First-principles data

Calculations on 2,2,6,6-tetramethyl-3,5-heptanedione (enol) adsorbed on amorphous SiO2 with 4.1 OH per nm² (1.45 nm² cell, gas at 10 Pa) with transition-state theory on optB88-vdW//r²SCAN+rVV10 (remark: not checked against measurements; one patch of a glass that a learned potential made; the slab has a lower form) yield a log10 of the equilibrium fractional coverage by the intact molecule at 250 °C, ignoring reactions of -0.8.
With LAK on r²SCAN geometries, we obtain for a Ga atom (bonded to 4 O at 1.80 to 1.87 Å) in amorphous phase of In-Ga-Zn-O with 2:2:1 cation stoichiometry (pristine structure from quench run 2) (remark: such values missed their lab check; a learned potential made the glass; the sign means little, as η is near 1) a gallium-71 quadrupolar coupling C_Q of 14.6 MHz.
With scalar-relativistic PBE0, we obtain for a pair of neutral H and Ru atoms in vacuum (lowest state identified, spin-unrestricted SCF) (remark: unlike r2SCAN's) a twice the total spin projection (2S_z) at 0.07 Å of 1, a twice the total spin projection (2S_z) at 0.1 Å of 1, a twice the total spin projection (2S_z) at 0.125 Å of 1 and a twice the total spin projection (2S_z) at 0.15 Å of 1.
Calculations on the reaction [C6H6N]* + Hf(NMe2)4 → NMe2* + [C6H6N]Hf(NMe2)3 (Hf(NMe2)4 = tetrakis(dimethylamido)hafnium) at a full inhibitor layer of aniline (bound by aniline → C6H6N* + ½ H2; 4.5 per nm²) on clean TiN (100) facet (1.78 nm² surface unit cell, gas-phase pressure of 10 Pa) with transition-state theory on rev-vdW-DF2//r²SCAN+rVV10 (remark: not checked against measurements; from a constrained structure, not a true saddle; its electronic state is in doubt; with estimated vibrations) yield a log10 of the surface reaction rate constant relative to the adsorbed state, k in s⁻¹, T = 250 °C of -34.9.
Calculations on a Si_O center in polar orthorhombic zirconium oxide (substitutional site 4a, first coordination shell 3 × Zr and 1 × O, average site-to-neighbour distance 2.23 Å) with HSE06 hybrid DFT (remark: the host's gap may be too narrow) yield a (4+/2+) level relative to the valence band maximum of 3.50 eV, a (4+/2+) level's depth below the conduction band minimum of 2.03 eV, a (2+/0) level relative to the valence band maximum of 3.96 eV, a (2+/0) level's depth below the conduction band minimum of 1.57 eV, a (0/2-) level relative to the valence band maximum of 4.54 eV and a (0/2-) level's depth below the conduction band minimum of 0.98 eV.
With r2SCAN meta-GGA, we obtain for an O atom (bonded to 1 In and 2 Ga; 3.61 Å from the defect) at an O vacancy holding one H (charge -1; as H on metal; the missing O was bonded to 3 Ga; nearest metals Ga at 1.9 Å, Ga at 2.4 Å, Ga at 2.5 Å, Ga at 2.7 Å and Zn at 3.4 Å) in non-crystalline InGaZnO₄ formed by cooling at 3 kelvin per picosecond (remark: such values missed their lab check; a learned potential made the glass; it may ionize in a larger cell; metals trap two of the electrons, and in HSE06 such forms are almost never as stable as charge +1) a ¹⁷O QCC (C_Q) of 6.15 MHz and an EFG asymmetry parameter η of 0.28.
Calculations on the reaction O-H* + HfCp2Me2 → O-Hf(C5H5)Me2* + CpH (HfCp2Me2 = bis(cyclopentadienyl)dimethylhafnium) at a full inhibitor layer of butanethiol (bound by BuSH + OH* → C4H9S* + H2O; 3.3 per nm²) on amorphous HfO₂ surface bearing 6.7 OH groups per nm² (1.19 nm² surface unit cell) with r²SCAN+rVV10 (remark: not checked against measurements; a surface atom is drawn up, over an unknown barrier; one patch of a glass that a learned potential made; the separated products may be too high) yield a reaction energy from the separated reactants to the separated products of 1.01 eV.
With DFT (PBEsol), we obtain for a kink in the step along [1-11] on the (110) surface of Mo in Im-3m (unreconstructed, from the vicinal (15 10 -3) surface with kinks 9.9 Å apart and terraces 8.7 Å wide) (remark: not checked against measurements; depends on the convention for the step's length, here its perpendicular projection) a kink formation energy (of one of its two sorts of kink) of 395 meV.
Calculations on the gas-phase dissociative ionization e⁻ + SiCl3(O2CH) → SiCl2(O2CH) + Cl⁺ + 2 e⁻ with PBE0-D3(BJ)//ωB97X-D3(BJ) (remark: not checked against measurements) yield a thermochemical threshold at 0 K of 17.61 eV.
Calculations on a Zn atom (bonded to 4 O at 1.92 to 2.13 Å) in amorphous In-Ga-Zn oxide (In:Ga:Zn = 5:1:3) (defect-free, quenched sample 2) with LAK on r²SCAN geometries (remark: such values missed their lab check; a learned potential made the glass) yield a C_Q(⁶⁷Zn) of 22.4 MHz.
With r²SCAN ΔSCF on r²SCAN+rVV10 geometries, we obtain for an N atom (bonded to 2 C and Si, and to Rh of the surface) of intact adsorbed SiMe3(NMe2) on bare Rh(111) slab (1.01 nm⁻² coverage) (remark: not checked against measurements) a N 1s core-electron binding energy shift (ΔCEBE) from N with 2 C and one Si as bonded neighbours in an isolated DMATMS molecule, adsorbate-free work function added of 0.66 eV, an initial-state contribution to the N 1s core-level shift relative to N bonded to 2 C and Si in gas-phase SiMe3(NMe2), with the work function of the adsorbate-free surface added of 3.28 eV and a relaxation contribution to the N 1s XPS chemical shift (referenced to N with 2 C and one Si as bonded neighbors in TMSDMA vapor, work function of the surface before adsorption added) of -2.62 eV.
With binary-encounter-Bethe (BEB) theory on Hartree-Fock orbitals with an ωB97M-V threshold, we obtain for gaseous Ru(OMe)2 (name: dimethoxoruthenium) (remark: not checked against measurements; Hartree-Fock's electronic state may differ from DFT's) a total ionisation cross section σ_ion for 70 eV electrons of 13.4 Å², a total ionisation cross section σ_ion for 100 eV electrons of 13.4 Å², a total ionisation cross section σ_ion for 200 eV electrons of 11.2 Å², a total ionisation cross section σ_ion for 500 eV electrons of 6.86 Å² and a total ionisation cross section σ_ion for 1000 eV electrons of 4.23 Å².
With r²SCAN-D4//PBE0-D3(BJ), we obtain for the gas-phase reaction SiH2Br2 → SiHBr2 + H (remark: not checked against measurements) a reaction enthalpy Δ_rH at T = 298 K of 354.0 kJ mol⁻¹.
Calculations on the reaction N-H* + HfCl4 → N-HfCl3* + HCl at a full inhibitor layer of benzoic acid (bound by PhCOOH + NH2* → C7H5O2* + NH3; 4.3 per nm²) on amorphous Si3N4 with 4.3 NH2 and 4.3 NH per nm² (1.16 nm² cell, gas at 10 Pa) with transition-state theory on ωB97M-V//r²SCAN+rVV10 (remark: not checked against measurements; from a constrained structure, not a true saddle; its edge-sharing tetrahedra may be unusually reactive; one patch of a glass that a learned potential made; the slab has a lower form; with estimated vibrations) yield a log10 of the surface reaction rate constant relative to the adsorbed state, k in s⁻¹, T = 250 °C of -17.2.
With r2SCAN meta-GGA, we obtain for monoclinic WAl₄ in Cm (DFT-r2SCAN optimised structure, c_0 < a_0 < b_0) an average Fermi velocity of 3.55 ×10⁵ m/s.
Calculations on anatase TiO2 with 1 Mg for Ti and 1 interstitial Mg in 16 formula units (lowest arrangement found, stress-free, space group Pmm2, the ideal anatase cell's axes a ≤ b) with DFT (PBEsol) (remark: not checked against measurements; the cell is polar, so this may be a frozen ferroelectric's response; includes local shifts around the defects) yield a P_ion (formal charges) of 2.8 μC/cm2.
With PBEsol on r²SCAN geometries, we obtain for vacancy-assisted tungsten migration in hexagonal niobium(III) nitride in P6̄m2 (substitutional on the Nb site, paired with V_Nb) (remark: the same calculation in r2SCAN missed its lab check) a Q at fixed vacancy concentration of 3.18 eV.
Calculations on Cl on O's site in amorphous In-Ga-Zn oxide (In:Ga:Zn = 2:3:1) (at an O site originally bonded to Ga at 1.94 Å, Ga at 2.06 Å, In at 2.23 Å, In at 2.37 Å) with r2SCAN meta-GGA (remark: a learned potential made the glass; not checked against measurements; one site in one model; in a larger cell the conduction band may take its electrons; includes a lasting rearrangement of the glass) yield a (+/-) level's depth below the conduction band minimum of -0.36 eV.
Calculations on a pair of neutral Zr and Tc atoms in vacuum (lowest-energy electronic state found) with scalar-relativistic r²SCAN yield a highest occupied molecular orbital (HOMO) energy at r = 1.3 Å of -2.91 eV, a highest occupied molecular orbital (HOMO) energy at r = 1.4 Å of -3.03 eV, a highest occupied molecular orbital (HOMO) energy at r = 1.5 Å of -3.20 eV, a highest occupied molecular orbital (HOMO) energy at r = 1.6 Å of -3.39 eV, a highest occupied molecular orbital (HOMO) energy at r = 1.8 Å of -3.71 eV and a highest occupied molecular orbital (HOMO) energy at r = 2 Å of -4.17 eV.
With PBE0-D3(BJ)/SMD//B3LYP-D4, we obtain for the aqueous cleavage of the Si-Si bond of Si(SiH3)F2-SiH3 (a cluster model of silicon) by water (helped by F⁻) (3 further explicit waters, etchant at 1 mol/L, an alternative to the lowest path found, associative path) (remark: this method missed its lab check) a largest free energy barrier at 25 °C measured from the reactants or any preceding minimum of 64.6 kJ mol⁻¹.
With PBEsol on HSE06 geometries, we obtain for the Hᵢ–F_O complex in monoclinic hafnium zirconate in Pc (polar orthorhombic phase, Hf and Zr in alternate (001) planes, charge -1, spin 1/2, on the O site with 1 Hf and 2 Zr at a mean 2.11 Å, about C1 symmetry, nucleus: Zr with 6 O at 2.12 to 2.48 Å, 1 F at 2.15 Å and 1 H at 2.16 Å, with the most spin) (remark: hardly checked against measurements for such a metal; this charge is never the stable one; much of the isotropic part may be the PAW potential's error; the isotropic part is numerically unsure by about 3 MHz; the orbital term is left out, and may be large; the isotropic part lacks core polarization) a ⁹¹Zr isotropic hyperfine coupling constant of 10.4 MHz.
With r²SCAN+rVV10, we obtain for an unsupported ultrathin film of rutile-phase GeO₂ (P42/mnm) consisting of 4 cation planes parallel to (110) (2×1 supercell, 1 H₂O adsorbed on each surface per 36 Å² cell) (remark: not checked against measurements) a separation of cation layers 1 and 2 (layer 1 outermost, mean of the two faces) of 3.132 Å and a separation of cation layers 2 and 3 (layer 1 outermost, mean of the two faces) of 3.123 Å.
With ωB97X-D3(BJ), we obtain for gaseous Mo(iPrCp)2H⁻ (singlet, anion of: hydridobis(isopropylcyclopentadienyl)molybdenum) a zero point energy (ZPE) of 9.377 eV.
Calculations on a layer of adsorbed NH₂ on Si-terminated C49 TiSi₂(021) (lattice parameters a < c < b) (1.36 nm² surface supercell) with optB88-vdW//rev-vdW-DF2 (remark: not checked against measurements; the surface itself rearranges; may be far too high, as forms that rebuild the surface were set aside) yield a mean energy of formation per adsorbate from NH₃(g) and H₂(g) at 16.2 per nm² of -0.26 eV.